Rb6AlAs3 (space group No. 11)
functional: r2SCAN+rVV10
distance to the next valence band: 0.14 eV

Pt7InGe2Bi2 (space group No. 139)
functional: DFT (r2SCAN)
states at the Fermi level: 0.51 per eV per atom